According to r2SCAN meta-GGA, an O atom (bonded to 1 In and 2 Ga; 3.48 Å from the defect) at interstitial H (charge -1; as a hydroxyl; nearest metals Ga at 2.5 Å, Ga at 2.5 Å, Ga at 2.8 Å, In at 2.8 Å and In at 3.0 Å) in amorphous In-Ga-Zn-O (In:Ga:Zn = 1:2:1) (remark: such values missed their lab check; a learned potential made the glass; it may ionize in a larger cell; metals trap two of the electrons, and in HSE06 such forms are almost never as stable as charge +1; includes a lasting rearrangement of the glass) has a ¹⁷O QCC (C_Q) of 5.96 MHz and an EFG asymmetry parameter η of 0.22. According to HSE06 on r2SCAN geometries, an O atom (bonded to 3 Ga at 1.88 to 1.92 Å) in amorphous In-Ga-O with In:Ga = 1:2 (defect-free quenched configuration #4) (remark: such values missed their lab check; a learned potential made the glass) has a ¹⁷O QCC (C_Q) of 5.10 MHz. At the HSE06 on r2SCAN geometries level, an O atom (bonded to 1 Ga and 2 Zn; 3.52 Å from the defect) at an O vacancy (charge +2; the missing O was bonded to 1 Ga and 3 Zn; nearest metals Ga at 2.1 Å, Zn at 2.2 Å, Zn at 2.3 Å, Zn at 2.4 Å and Zn at 3.7 Å) in amorphous Ga-Zn-O with Ga:Zn = 1:1 (remark: such values missed their lab check; a learned potential made the glass) shows a ¹⁷O QCC (C_Q) of 5.70 MHz. According to HSE06 on r2SCAN geometries, an O atom (bonded to 3 Ga; 3.24 Å from the defect) at an O vacancy (charge +2; the missing O was bonded to 2 Ga and 1 Zn; nearest metals Zn at 1.9 Å, Ga at 2.5 Å, Ga at 2.8 Å, Ga at 2.8 Å and Ga at 3.2 Å) in amorphous Ga-Zn oxide (Ga:Zn = 2:1) (remark: such values missed their lab check; a learned potential made the glass) has a ¹⁷O QCC (C_Q) of 5.33 MHz. According to r2SCAN meta-GGA, an O atom (bonded to 2 Ga and 1 Zn at 1.85 to 2.12 Å) in amorphous In-Ga-Zn oxide (In:Ga:Zn = 3:2:1) (defect-free, quenched sample 3) (remark: such values missed their lab check; a learned potential made the glass; the sign means little, as η is near 1) has a ¹⁷O QCC (C_Q) of -5.16 MHz and an EFG asymmetry parameter η of 0.94. According to LAK on r2SCAN geometries, an O atom (bonded to 1 In and 2 Ga; 2.66 Å from the defect) at two interstitial H from a split H2 (charge 0; as one H on metal and a hydroxyl; the metals nearest to either H are In at 1.8 Å, Ga at 2.3 Å, In at 2.7 Å, In at 2.7 Å and In at 2.8 Å) in amorphous In-Ga-O with In:Ga = 1:1 (remark: such values missed their lab check; a learned potential made the glass) has a ¹⁷O QCC (C_Q) of 5.48 MHz. According to r2SCAN meta-GGA, an O atom (bonded to 4 Zn; to 1 Ga and 3 Zn without the defect; 2.96 Å from the defect) at interstitial H (charge -1; as H on metal; nearest metals Ga at 1.5 Å, Ga at 2.6 Å, Zn at 2.9 Å, Zn at 3.0 Å and Ga at 3.1 Å) in amorphous Ga-Zn-O with Ga:Zn = 1:2 (remark: such values missed their lab check; a learned potential made the glass; usually not the lowest form at this charge; includes a lasting rearrangement of the glass) has a ¹⁷O QCC (C_Q) of 6.40 MHz and an EFG asymmetry parameter η of 0.39. At the HSE06 on r2SCAN geometries level, an O atom (bonded to 2 In and 2 Zn at 1.92 to 2.12 Å) in amorphous In-Ga-Zn oxide (In:Ga:Zn = 2:1:3) (defect-free, quenched sample 3) (remark: such values missed their lab check; a learned potential made the glass) shows a ¹⁷O QCC (C_Q) of 3.91 MHz. According to r2SCAN meta-GGA, an O atom (bonded to 3 In; 3.30 Å from the defect) at an O vacancy with one H 3.3 Å away (charge -1; as H on metal; the missing O was bonded to 3 In; the metals nearest to the vacant site are In at 1.4 Å, In at 1.9 Å, In at 2.3 Å, In at 3.1 Å and In at 3.8 Å) in In2O3 in the amorphous phase (remark: such values missed their lab check; a learned potential made the glass; metals trap two of the electrons, and in HSE06 such forms are almost never as stable as charge +1) has a ¹⁷O QCC (C_Q) of 4.84 MHz and an EFG asymmetry parameter η of 0.58. According to LAK on r2SCAN geometries, an O atom (bonded to 4 In; to 3 In without the defect; 3.44 Å from the defect) at interstitial H (charge -1; as a hydroxyl; nearest metals Zn at 2.5 Å, In at 2.6 Å, In at 2.8 Å, Zn at 2.8 Å and In at 3.5 Å) in amorphous In-Zn-O with In:Zn = 1:1 (remark: such values missed their lab check; a learned potential made the glass; it may ionize in a larger cell; metals trap two of the electrons, and in HSE06 such forms are almost never as stable as charge +1; includes a lasting rearrangement of the glass) has a ¹⁷O QCC (C_Q) of 2.75 MHz. According to HSE06 on r2SCAN geometries, an O atom (bonded to 3 Ga; 3.16 Å from the defect) at an O vacancy (charge +2; the missing O was bonded to 3 Ga; nearest metals Ga at 1.6 Å, Ga at 2.0 Å, Ga at 2.1 Å, Ga at 3.6 Å and Ga at 3.6 Å) in amorphous Ga2O3 (remark: such values missed their lab check; a learned potential made the glass; includes a lasting rearrangement of the glass; the sign means little, as η is near 1) has a ¹⁷O QCC (C_Q) of 5.05 MHz. At the LAK on r2SCAN geometries level, an O atom (bonded to 1 In, 1 Ga and 2 Zn; 2.70 Å from the defect) at an O vacancy holding one H (charge +1; as H on metal; the missing O was bonded to 2 In and 2 Zn; nearest metals In at 1.8 Å, In at 2.1 Å, Zn at 2.4 Å, Zn at 2.7 Å and Zn at 2.9 Å) in amorphous In-Ga-Zn-O (In:Ga:Zn = 5:1:6) (remark: such values missed their lab check; a learned potential made the glass; includes a lasting rearrangement of the glass) shows a ¹⁷O QCC (C_Q) of -2.45 MHz. According to r2SCAN meta-GGA, an O atom (bonded to 3 In at 2.03 to 2.13 Å) (the lower in coupling of 2 such) in amorphous In-Ga-Zn oxide (In:Ga:Zn = 4:1:1) (defect-free, quenched sample 7) (remark: such values missed their lab check; a learned potential made the glass) has a ¹⁷O QCC (C_Q) of 5.30 MHz and an EFG asymmetry parameter η of 0.50. According to HSE06 on r2SCAN geometries, an O atom (bonded to 4 In at 2.11 to 2.28 Å) in amorphous In-Ga-Zn oxide (In:Ga:Zn = 5:1:3) (defect-free, quenched sample 5) (remark: such values missed their lab check; a learned potential made the glass) has a ¹⁷O QCC (C_Q) of 2.05 MHz. At the HSE06 on r2SCAN geometries level, an O atom (bonded to 3 In and 1 Zn; 3.85 Å from the defect) at interstitial H (charge -1; as H on metal; nearest metals In at 1.8 Å, In at 2.3 Å, In at 2.5 Å, In at 3.1 Å and In at 3.1 Å) in amorphous In-Zn oxide (In:Zn = 5:1) (remark: such values missed their lab check; a learned potential made the glass; usually not the lowest form at this charge; includes a lasting rearrangement of the glass) shows a ¹⁷O QCC (C_Q) of -2.50 MHz. At the HSE06 on r2SCAN geometries level, an O atom (bonded to 2 Ga and 2 Zn at 1.91 to 2.19 Å) in amorphous In-Ga-Zn-O (In:Ga:Zn = 1:3:6) (defect-free quenched configuration #5) (remark: such values missed their lab check; a learned potential made the glass) shows a ¹⁷O QCC (C_Q) of 3.74 MHz. According to HSE06 on r2SCAN geometries, an O atom (bonded to 2 In and 2 Ga at 1.88 to 2.39 Å) in amorphous In-Ga-Zn-O (In:Ga:Zn = 2:3:1) (defect-free quenched configuration #8) (remark: such values missed their lab check; a learned potential made the glass) has a ¹⁷O QCC (C_Q) of 2.97 MHz. According to LAK on r2SCAN geometries, an O atom (bonded to 3 In and 1 Zn; 2.53 Å from the defect) at interstitial H (charge -1; as a hydroxyl; nearest metals Zn at 2.4 Å, In at 2.6 Å, Ga at 2.6 Å, In at 2.7 Å and In at 2.9 Å) in amorphous In-Ga-Zn-O (In:Ga:Zn = 3:1:1) (remark: such values missed their lab check; a learned potential made the glass; metals trap two of the electrons, and in HSE06 such forms are almost never as stable as charge +1; includes a lasting rearrangement of the glass) has a ¹⁷O QCC (C_Q) of -2.10 MHz. At the HSE06 on r2SCAN geometries level, an O atom (bonded to 3 Ga; 2.76 Å from the defect) at an O vacancy holding one H (charge +1; as H on metal; the missing O was bonded to 4 Ga; nearest metals Ga at 1.9 Å, Ga at 2.1 Å, Ga at 2.5 Å, Ga at 2.7 Å and Ga at 3.0 Å) in amorphous In-Ga-O with In:Ga = 1:5 (remark: such values missed their lab check; a learned potential made the glass; the structure isn't a minimum in HSE06; includes a lasting rearrangement of the glass) shows a ¹⁷O QCC (C_Q) of 7.02 MHz. At the LAK on r2SCAN geometries level, an O atom (bonded to 1 In, 1 Ga and 1 Zn; to 1 In, 1 Ga and 2 Zn without the defect; 3.85 Å from the defect) at interstitial H (charge +1; as a hydroxyl; nearest metals Zn at 2.4 Å, Ga at 2.4 Å, Zn at 2.6 Å, In at 2.7 Å and Ga at 2.8 Å) in amorphous In-Ga-Zn-O (In:Ga:Zn = 1:1:4) (remark: such values missed their lab check; a learned potential made the glass; includes a lasting rearrangement of the glass) shows a ¹⁷O QCC (C_Q) of 4.87 MHz. At the r2SCAN meta-GGA level, an O atom (bonded to 3 In and 1 Ga at 2.00 to 2.45 Å) in amorphous In-Ga oxide (In:Ga = 2:1) (defect-free, quenched sample 3) (remark: such values missed their lab check; a learned potential made the glass) shows a ¹⁷O QCC (C_Q) of 1.03 MHz and an EFG asymmetry parameter η of 0.58. At the LAK on r2SCAN geometries level, an O atom (bonded to 2 In and 1 Ga; 3.89 Å from the defect) at interstitial H (charge -1; as a hydroxyl; nearest metals In at 2.4 Å, Ga at 2.6 Å, In at 2.6 Å, In at 2.7 Å and In at 2.8 Å) in amorphous In-Ga-O with In:Ga = 3:1 (remark: such values missed their lab check; a learned potential made the glass; it may ionize in a larger cell; metals trap two of the electrons, and in HSE06 such forms are almost never as stable as charge +1) shows a ¹⁷O QCC (C_Q) of 3.51 MHz. According to r2SCAN meta-GGA, an O atom (bonded to 1 In and 2 Ga; to 1 In, 1 Ga and 1 Zn without the defect; 3.06 Å from the defect) at interstitial H (charge -1; as a hydroxyl; nearest metals Zn at 2.4 Å, Zn at 2.4 Å, Zn at 2.5 Å, Zn at 2.8 Å and In at 2.9 Å) in amorphous In-Ga-Zn-O (In:Ga:Zn = 1:1:2) (remark: such values missed their lab check; a learned potential made the glass; it may ionize in a larger cell; metals trap two of the electrons, and in HSE06 such forms are almost never as stable as charge +1; includes a lasting rearrangement of the glass) has a ¹⁷O QCC (C_Q) of 4.76 MHz and an EFG asymmetry parameter η of 0.76. According to LAK on r2SCAN geometries, an O atom (bonded to 1 In and 3 Zn; to 1 Ga and 2 Zn without the defect; 2.66 Å from the defect) at an O vacancy holding two H (charge 0; as two H on metals; the missing O was bonded to 1 In and 3 Zn; nearest metals Zn at 1.8 Å, In at 1.9 Å, Zn at 2.0 Å, Zn at 3.2 Å and Zn at 3.2 Å) in a-InGaZnO4 at a low density of 4.75 g/cm³ (remark: such values missed their lab check; a learned potential made the glass; includes a lasting rearrangement of the glass) has a ¹⁷O QCC (C_Q) of 2.30 MHz. According to LAK on r2SCAN geometries, an O atom (bonded to 2 In and 1 Zn; 3.30 Å from the defect) at an O vacancy holding two H (charge 0; as two H on metals; the missing O was bonded to 1 In, 1 Ga and 1 Zn; nearest metals Ga at 1.7 Å, Zn at 2.1 Å, In at 2.2 Å, Zn at 3.4 Å and Ga at 3.5 Å) in amorphous In-Ga-Zn-O (In:Ga:Zn = 2:1:2) (remark: such values missed their lab check; a learned potential made the glass) has a ¹⁷O QCC (C_Q) of 2.78 MHz. According to r2SCAN meta-GGA, an O atom (bonded to 4 Zn at 1.93 to 2.03 Å) in amorphous Ga-Zn oxide (Ga:Zn = 1:5) (defect-free, quenched sample 7) (remark: such values missed their lab check; a learned potential made the glass) has a ¹⁷O QCC (C_Q) of -1.85 MHz and an EFG asymmetry parameter η of 0.12. According to HSE06 on r2SCAN geometries, an O atom (bonded to 4 In; 2.88 Å from the defect) at an O vacancy holding one H (charge +1; as H on metal; the missing O was bonded to 3 In; nearest metals In at 2.0 Å, In at 2.3 Å, In at 2.4 Å, In at 3.1 Å and In at 3.2 Å) in amorphous In-Zn-O with In:Zn = 2:1 (remark: such values missed their lab check; a learned potential made the glass; the structure isn't a minimum in HSE06) has a ¹⁷O QCC (C_Q) of -2.85 MHz. According to LAK on r2SCAN geometries, an O atom (bonded to 1 Ga and 2 Zn; 3.07 Å from the defect) at an O vacancy with one H 2.2 Å away (charge -1; as H on metal; the missing O was bonded to 3 Ga; the metals nearest to the vacant site are Ga at 1.6 Å, Ga at 1.6 Å, Ga at 2.5 Å, Ga at 3.2 Å and Ga at 3.3 Å) in amorphous In-Ga-Zn-O (In:Ga:Zn = 1:3:2) (remark: such values missed their lab check; a learned potential made the glass; metals trap two of the electrons, and in HSE06 such forms are almost never as stable as charge +1) has a ¹⁷O QCC (C_Q) of 4.06 MHz. At the r2SCAN meta-GGA level, an O atom (bonded to 2 In and 2 Zn; 3.33 Å from the defect) at interstitial H (charge +1; as a hydroxyl; nearest metals Zn at 2.3 Å, Zn at 2.5 Å, Zn at 2.5 Å, Zn at 2.5 Å and In at 2.6 Å) in amorphous In-Zn oxide (In:Zn = 1:3) (remark: such values missed their lab check; a learned potential made the glass) shows a ¹⁷O QCC (C_Q) of 1.15 MHz and an EFG asymmetry parameter η of 0.70. At the r2SCAN meta-GGA level, an O atom (bonded to 3 Ga at 1.84 to 1.89 Å) in amorphous Ga-Zn-O with Ga:Zn = 5:1 (defect-free quenched configuration #5) (remark: such values missed their lab check; a learned potential made the glass) shows a ¹⁷O QCC (C_Q) of 4.85 MHz and an EFG asymmetry parameter η of 0.02. According to LAK on r2SCAN geometries, an O atom (bonded to 4 In; 2.66 Å from the defect) (the lower in coupling of 2 such) at an O vacancy with one H 3.1 Å away (charge -1; as H on metal; the missing O was bonded to 4 In; the metals nearest to the vacant site are In at 1.7 Å, In at 1.9 Å, In at 2.2 Å, In at 3.1 Å and In at 3.7 Å) in amorphous In-Ga-Zn-O (In:Ga:Zn = 10:1:1) (remark: such values missed their lab check; a learned potential made the glass; it may ionize in a larger cell; metals trap two of the electrons, and in HSE06 such forms are almost never as stable as charge +1; the sign means little, as η is near 1) has a ¹⁷O QCC (C_Q) of 1.78 MHz. At the HSE06 on r2SCAN geometries level, an O atom (bonded to 2 In and 2 Zn; 3.23 Å from the defect) at interstitial H (charge -1; as a hydroxyl; nearest metals Zn at 2.0 Å, Zn at 2.3 Å, Zn at 2.5 Å, Zn at 2.5 Å and Zn at 2.8 Å) in amorphous In-Zn oxide (In:Zn = 1:5) (remark: such values missed their lab check; a learned potential made the glass; it may ionize in a larger cell; metals trap two of the electrons, and in HSE06 such forms are almost never as stable as charge +1) shows a ¹⁷O QCC (C_Q) of 2.57 MHz.